First-principles data

Compound & Symmetry & Method & Bulk modulus B_0 [GPa] \\
\hline
Ge1 Ni1 Ti1 & P6̄2m & PET-OMat-S (machine-learned potential) & 153 \\